DFT results

- reaction Ni(cyclo[C(CHCH3)CHCHCHCH])* → Ni* + cyclo[C(CHCH3)CHCHCHCH]* on Ni/Si-terminated NiSi(010) (axes b < a < c): rev-vdW-DF2 (remark: the barrier may be far too high, as the path may not begin at the reactant's lowest pose; the path may not begin at the reactant's pose) transition-state Ni–C bond length for the bond being broken 2.13 Å, magnitude of the imaginary vibrational wavenumber at the saddle point, slab kept rigid 66 cm^-1, total net Bader charge of the adsorbed species in the TS geometry -1.41 e, ΔZPE‡ (forward) -0.04 eV
- elementary step Ni(CH<sub>2</sub>CHCH)* → Ni* + CH<sub>2</sub>CHCH* on the Al-terminated Ni<sub>2</sub>Al<sub>3</sub>(10-11) slab: rev-vdW-DF2 transition-state Ni–C bond length for the bond being broken 2.54 Å, magnitude of the imaginary vibrational wavenumber at the saddle point, slab kept rigid 125 cm^-1, total net Bader charge of the adsorbed species in the TS geometry -2.98 e, ΔZPE‡ (forward) -0.02 eV